With r2SCAN+rVV10, we obtain for the Ag adatom on single-layer 1T-HfSe2 (remark: may depend on the cell and k-mesh) an adatom–Se bond length (shortest) at the lowest-barrier diffusion transition state of 2.53 Å, a Δz from the clean surface's topmost atom, at the saddle point of the hop with the lowest activation energy of 1.54 Å, an atoms-in-molecules (AIM) charge at the saddle point of the minimum-barrier hop of 0.47 e and an abs(ms) of the adatom from Hirshfeld partitioning, saddle point of the lowest-barrier hop of 0.00 Bohr magnetons.